1. a-InZnO (In:Zn = 1:2), O atom (bonded to 1 In and 3 Zn; 2.73 Å from the defect) at interstitial H (charge -1; as H on metal; nearest metals Zn at 1.6 Å, In at 2.3 Å, In at 2.5 Å, Zn at 2.8 Å and In at 3.1 Å): r2SCAN (remark: not checked against measurements; a learned potential made the glass; the structure isn't a minimum in HSE06; usually not the lowest form at this charge; includes a lasting rearrangement of the glass; without the cell's charged background, about 0.2 eV higher per unit of positive charge; with the core hole its sign may differ) initial-state O 1s core-level binding energy shift relative to the O average in the defect-free film 0.36 eV, defect-induced initial-state shift in the O 1s binding energy of the same atom 0.23 eV
2. amorphous InGaZnO_x (In/Ga/Zn molar ratio 1/1/4), O atom (bonded to 2 Ga and 1 Zn; 2.79 Å from the defect) at an O vacancy holding one H (charge +1; as H on metal; the missing O was bonded to 1 Ga and 2 Zn; nearest metals Ga at 1.7 Å, Zn at 1.9 Å, Zn at 2.9 Å, Ga at 3.4 Å and Zn at 3.4 Å): r2SCAN (remark: not checked against measurements; a learned potential made the glass; without the cell's charged background, about 0.2 eV higher per unit of positive charge; with the core hole its sign may differ) initial-state O 1s core-level binding energy shift relative to the O average in the defect-free film 0.30 eV, defect-induced initial-state shift in the O 1s binding energy of the same atom 0.16 eV